DFT results

- C interstitial at the 61.9° Σ17 (1 5̄ 5)/(7̄ 1̄ 1) asymmetric GB of CaF2-type CoSi₂, site ranked 35 of 107 from the most stable by a learned potential, 0.99 solute atoms per nm²: DFT-r2SCAN (remark: not checked against measurements; it moved off that site as it relaxed; may depend on the cell's size) segregation energy E_seg referenced to the lowest-energy site in bulk CoSi₂ (negative = favorable) -0.42 eV